Simulation summary

Mg2Cd4SeTe5 in P3m1, trigonal, neutral cadmium vacancy (V_Cd) (site 4 of 4), 48-atom supercell; r²SCAN; average outward breathing displacement of the defect's nearest neighbours -0.202 Å; max. displacement of host atoms 0.246 Å
Y6In5Ga in C2/m; PBEsol; density of states within about 0.4 eV of the Fermi energy 0.567 states/eV per atom